Calculated properties

Formula & Case & Method & Remark & Energetically favoured defect charge q throughout the energy gap of single-layer MoS2 [e] \\
\hline
an O dangling bond (backed by one Si) with added H near the interface of amorphous SiO2 on monolayer MoS2 & 3.4 Å into the amorphous SiO2 from interface 2 & r2SCAN+rVV10 & one site in one model; shallow levels aren't counted; a lower structure may be missing & 0.00 \\